Calculated properties

## CsNaHfTe3 [C2/c]
DFT-r2SCAN results
lattice thermal conductivity along a at 300 K by the Boltzmann equation in r2SCAN: 0.39 W/(m K)
lattice thermal conductivity along b at 300 K by the Boltzmann equation in r2SCAN: 0.28 W/(m K)
lattice thermal conductivity along c at 300 K by the Boltzmann equation in r2SCAN: 0.64 W/(m K)
free path beyond which half of the heat is carried at 300 K by the Boltzmann equation in r2SCAN: 3.9 nm
mean lattice thermal conductivity with one isotope of each element at 300 K by the Boltzmann equation in r2SCAN: 0.42 W/(m K)
share of the heat-carrying phonons' scattering that is by four-phonon collisions at 300 K by the Boltzmann equation in r2SCAN: 22.0 %

## monoclinic AlCdCuTe3 [Cm]
DFT-r2SCAN results
lattice thermal conductivity along a at 300 K by the Boltzmann equation in r2SCAN: 4.90 W/(m K)
lattice thermal conductivity along b at 300 K by the Boltzmann equation in r2SCAN: 6.25 W/(m K)
lattice thermal conductivity along c at 300 K by the Boltzmann equation in r2SCAN: 5.06 W/(m K)
free path beyond which half of the heat is carried at 300 K by the Boltzmann equation in r2SCAN: 131.1 nm
mean lattice thermal conductivity with one isotope of each element at 300 K by the Boltzmann equation in r2SCAN: 5.50 W/(m K)
share of the heat-carrying phonons' scattering that is by four-phonon collisions at 300 K by the Boltzmann equation in r2SCAN: 16.0 %

## orthorhombic Sn2Sr5As6 [Pbam]
r²SCAN+rVV10 results
lattice thermal conductivity along a at 300 K by the Boltzmann equation in r2SCAN: 1.38 W/(m K)
lattice thermal conductivity along b at 300 K by the Boltzmann equation in r2SCAN: 1.34 W/(m K)
lattice thermal conductivity along c at 300 K by the Boltzmann equation in r2SCAN: 2.90 W/(m K)
free path beyond which half of the heat is carried at 300 K by the Boltzmann equation in r2SCAN: 22.6 nm
mean lattice thermal conductivity with one isotope of each element at 300 K by the Boltzmann equation in r2SCAN: 1.89 W/(m K)
share of the heat-carrying phonons' scattering that is by four-phonon collisions at 300 K by the Boltzmann equation in r2SCAN: 5.3 %

## CdZn3S4 [P-43m]
DFT-r2SCAN results
lattice thermal conductivity along a at 300 K by the Boltzmann equation in r2SCAN: 14.98 W/(m K)
lattice thermal conductivity along b at 300 K by the Boltzmann equation in r2SCAN: 14.98 W/(m K)
lattice thermal conductivity along c at 300 K by the Boltzmann equation in r2SCAN: 14.98 W/(m K)
free path beyond which half of the heat is carried at 300 K by the Boltzmann equation in r2SCAN: 234.7 nm
mean lattice thermal conductivity with one isotope of each element at 300 K by the Boltzmann equation in r2SCAN: 15.75 W/(m K)
share of the heat-carrying phonons' scattering that is by four-phonon collisions in r2SCAN at 300 K: 18.6 %